Simulation summary

Crystal; Space group; Case; Functional; Remark; Result
NaGaGeO4; I-4; Sn substituting for Ga, 1 in 5; PBEsol+D3(BJ); doubtful: the moment doesn't fit the electron count, so bands are partly filled on this k-mesh; "total magnetization of the cell 0.878 Bohr magnetons; largest local magnetic moment (spin contribution) 0.237 Bohr magnetons"
Zr2N2Se; P63/mmc; Si substituting for N, 1 in 16; GGA-PBEsol; doubtful; "total magnetization of the cell 0.221 Bohr magnetons; largest local magnetic moment (spin contribution) 0.036 Bohr magnetons"
ordered Ga0.125Al0.875N; Fmm2, orthorhombic; neutral Al vacancy (site 2 of 4), 48 atoms per supercell; DFT-LDA; doubtful: the moment doesn't fit the electron count, so bands are partly filled on this k-mesh; "total magnetization of the cell 1.584 Bohr magnetons; largest local magnetic moment (spin contribution) 0.352 Bohr magnetons"
SrZn2F6; P-31m, trigonal; neutral F vacancy, 27 atoms per supercell; r2SCAN+D4; -; "total magnetization of the cell 1 Bohr magnetons; largest local magnetic moment (spin contribution) 0.082 Bohr magnetons"
scheelite-type BaMoO4; I41/a, tetragonal; P replacing Mo, substituted fraction x = 1/4; PBEsol+SOC; -; "total magnetization of the cell 1 Bohr magnetons; largest local magnetic moment (spin contribution) 0.200 Bohr magnetons; maximum magnitude of the site-projected orbital moment 0.000 Bohr magnetons"
ScGe2TaO8; I-4; neutral Ge vacancy (site 2 of 2), 24-atom cell; PBEsol+SOC; -; "total magnetization of the cell 3.999 Bohr magnetons; largest local magnetic moment (spin contribution) 0.629 Bohr magnetons; maximum magnitude of the site-projected orbital moment 0.006 Bohr magnetons"
RbC3O3; C2/m, monoclinic; neutral O vacancy (site 2 of 2), 28 atoms per supercell; PBEsol+SOC; -; "total magnetization of the cell 2 Bohr magnetons; largest local magnetic moment (spin contribution) 0.490 Bohr magnetons; maximum magnitude of the site-projected orbital moment 0.000 Bohr magnetons"
ilmenite-type ZnSnO3; -; Co replacing Zn, 7.14% Co-doped; GGA-PBEsol; doubtful: the moment doesn't fit the electron count, so bands are partly filled on this k-mesh; "total magnetization of the cell 3.25 Bohr magnetons; largest local magnetic moment (spin contribution) 2.642 Bohr magnetons"